BaSn2Te3 (P-3m1) was studied in OFR2 (remark: doubtful: it includes the strain energy of another functional's geometry), where its formation enthalpy equals -0.78 eV atom⁻¹. Within TM, Sc$_4$GeAs$_2$Se (P2/m) is found to have a density of states within about 0.4 eV of the Fermi energy of 0.226 states/eV per atom. HCuTlSO$_5$ (P2$_1$/m) was studied in DFT-r2SCAN, where its maximum spin magnetic moment on a single atom equals 0.698 Bohr magnetons. Within DFT (LDA), a neutral H interstitial in K2NbCl6 (P-3m1) (27-atom cell, from the pure elements) (remark: doubtful: it includes the strain energy of another functional's geometry) is found to have a formation energy of 0.23 eV. A neutral vacancy on the arsenic sublattice (VAs) (site 4 of 5) in Ga$_3$In$_4$P$_2$As$_5$ (R3m) (vs. pure elements, 42 atoms/cell) was studied in DFT-PBEsol, where its formation energy equals 2.01 eV. A lead dopant on a thallium site (PbTl) (12-fold site) in Tl$_3$AgTe$_2$ (P2$_1$/c) (1 out of 12) was studied in DFT-r2SCAN, where its substitution energy E$_{sub}$ equals 0.81 eV. BiLuO$_4$ (P2$_1$/c) was studied in DFT-PBEsol (remark: doubtful), where its direction-averaged optical dielectric constant equals 7.296 and its polarization-averaged long-wavelength refractive index equals 2.701. The (010) surface of CuI2Br (P21/m) (11.9 Å film) was studied in DFT-r2SCAN, where its surface energy equals 0.34 J/m2. Within DFT-PBEsol, a neutral Ir-on-Sb antisite (4-fold site) in Sr2IrRh4Sb3 (P-4m2) (30-atom cell, from the pure elements) is found to have a formation energy of 2.31 eV. The (001) surface plane of strontium molybdate (P2$_1$/c) (thickness t = 7.0 Å) was studied in DFT-HSE06, where its ionisation energy equals 8.28 eV. The (111) surface plane of Ru$_6$Nb$_2$B (Fm$\bar{3}$m) (thickness t = 9.1 Å) was studied in DFT-PBEsol, where its theoretical band gap E$_g$ equals 0.00 eV. Within M08-HX, Cd$_6$SSe$_5$ (P31m) is found to have a theoretical band gap E$_g$ of 3.96 eV.